According to DFT-HSE06, Ca2NbNdO6 (space group P2_1/c) (remark: 4f levels left out) has a computed bandgap energy of 4.79 eV.
According to DFT-HSE06, Ge8SSe7 (space group P-1) has a computed bandgap energy of 1.43 eV.
According to DD-RSH-CAM with spin-orbit coupling, Mg5S4Se (space group I4/mmm) has a computed bandgap energy of 4.04 eV.
According to DFT-HSE06, TeSe6Cl2 (space group C2/c) has a computed bandgap energy of 2.39 eV.
According to DFT-r2SCAN, Cd2GePt3 (space group R-3m) has a computed bandgap energy of 0.00 eV.
At the DFT-HSE06 level, CuHoPbSe3 (space group Pnma) (remark: 4f levels left out) shows a computed bandgap energy of 2.05 eV.
At the DFT-r2SCAN level, Ta16CdC8As7 (space group P-6m2) shows a computed bandgap energy of 0.00 eV.
According to DFT-HSE06, NaO2Tl (space group R-3m) has a computed bandgap energy of 1.78 eV.